Calculated properties

## P63mc ZnO containing 1.2×10²¹ cm⁻³ of Ti_Zn substitutional defects (2.78% of Zn sites), periodic dopants in the neutral charge state, lattice vectors of the r2SCAN-relaxed undoped host, spin-orbit effects omitted
TASK on r2SCAN geometries results
remark: not checked against measurements; dopant states pin the Fermi level, so the carrier count is an estimate
mean energy of the third-lowest minority-spin Ti d level in the conduction band (above the valence band edge): 5.10 eV
bottom of the third-lowest minority-spin Ti d level in the conduction band (above the valence band edge): 4.76 eV
top of the third-lowest minority-spin Ti d level in the conduction band (above the valence band edge): 5.52 eV
filling of the third-lowest minority-spin Ti d level in the conduction band: 0.0 %
share on Ti of the third-lowest minority-spin Ti d level in the conduction band: 58 %

## Al(CH3)F* → AlF* + CH3* on Rh(111)
optB88-vdW//rev-vdW-DF2 results
remark: the same calculation in rev-vdW-DF2 missed its lab check
E_TS − E_IS, with the adsorbed reactant as initial state: 0.02 eV

## amorphous form of Ga2O3, O atom (bonded to 4 Ga; 2.63 Å from the defect) at interstitial H (charge -1; as H on metal; nearest metals Ga at 1.6 Å, Ga at 2.4 Å, Ga at 2.6 Å, Ga at 2.9 Å and Ga at 2.9 Å)
r2SCAN meta-GGA results
remark: such values missed their lab check; a learned potential made the glass; the structure isn't a minimum in HSE06; usually not the lowest form at this charge; the sign means little, as η is near 1
¹⁷O NMR quadrupolar coupling parameter C_Q: -2.92 MHz
η_Q: 0.90

## WO2I adsorbed on W(110)
detailed balance with unit sticking on RPBE//rev-vdW-DF2 results
remark: the same calculation in rev-vdW-DF2 missed its lab check on binding energies; some starts fell apart, so it may be short-lived
log10(k_d/s⁻¹) for desorption at 200 °C: -21.1
log10(k_d/s⁻¹) for desorption at 300 °C: -14.1
log10(k_d/s⁻¹) for desorption at 400 °C: -9.3

## o-ZrO2:Ce (Pca2₁, 12.5% of cations) with the dopants filling successive neighbouring cation planes stacked along [010], stress: 0, cell: Zr28Ce4O64, polarization switching: homogeneous, path: via tetragonal
DFT (PBEsol) results
remark: not checked against measurements
ferroelectric switching barrier: 19.0 meV per formula unit
end-point energy difference of the switching path (final minus initial) at fixed dopant arrangement: -0.2 meV per formula unit
c-axis spontaneous polarization, half the polarization change on switching: 46.3 μC/cm²

## amorphous Al2O3 with 7.2×10¹⁴ OH/cm², reaction Ru(tmm)(CO)3 → Ru(tmm)(CO)2* + CO (Ru(tmm)(CO)3 = tricarbonyl(trimethylenemethane)ruthenium) at a full inhibitor layer of (dimethylamino)trimethylsilane (bound by SiMe3(NMe2) + H* → SiC3H9* + C2H7N; 2.7 per nm²), 10 Pa gas pressure, 1.11 nm² cell
transition-state theory on rev-vdW-DF2//r2SCAN+rVV10 results
remark: not checked against measurements; a higher saddle may lie on the way; from a constrained structure, not a true saddle; one patch of a glass that a learned potential made; the slab has a lower form; with estimated vibrations
log10 of the net turnover frequency in s⁻¹ at 150 °C, neglecting competing reactions: -35.3
log10 of the net turnover frequency in s⁻¹ at 250 °C, neglecting competing reactions: -28.6
log10 of the net turnover frequency in s⁻¹ at 350 °C, neglecting competing reactions: -24.0

## amorphous SiO2 with 4.1×10¹⁴ OH/cm², butanethiol adsorbed, 1.45 nm² supercell
HSE06-D3(BJ)//r2SCAN+rVV10 results
remark: not checked against measurements; one patch of a glass that a learned potential made; the slab has a lower form
non-dissociative adsorption energy (negative if bound): -1.03 eV

## amorphous form of InGaZnO4, O atom (of a hydroxyl; neighbours Ga at 2.00 Å (which has 5 O), In at 2.28 Å (5 O); H at 0.982 Å; 0.98 Å from the defect) at interstitial H (charge +1; as a hydroxyl; nearest metals Ga at 2.4 Å, In at 2.6 Å, Ga at 2.8 Å, Ga at 2.9 Å and Zn at 3.0 Å), broadened by 1 eV, energy scale aligned to the experimental peak of ZnO
r2SCAN with half a core hole results
remark: such values missed their lab check; a learned potential made the glass; includes a lasting rearrangement of the glass
E_onset (O K-edge, σ = 0.25 Mb): 533.25 eV
O K-edge XAS intensity-weighted average energy (IWAE, 528–548 eV): 539.95 eV
location of the 1st of 2 maxima in the O K-edge absorption cross-section: 534.7 eV
energy of the 2nd of 2 maxima in the oxygen K-edge X-ray absorption spectrum: 540.2 eV